Computed values

r2SCAN run on W3Zn3O8 in #166 finished: volume per atom = 11 A^3/atom
r2SCAN run on BaPtSb in P63/mmc finished: volumetric mass density = 8.41 g cm⁻³, energy above the convex hull of competing phases = 7 meV/atom, cohesive energy Ec = 4.51 eV atom⁻¹, total density of states (TDOS) at EF = 0.88 per eV per atom
r2SCAN run on (101) VHf2Si2 surface in #127 finished: surface energy = 2.5 J m⁻²
r2SCAN run on AlIn2P3 in #119 finished: volume per atom = 24 A^3/atom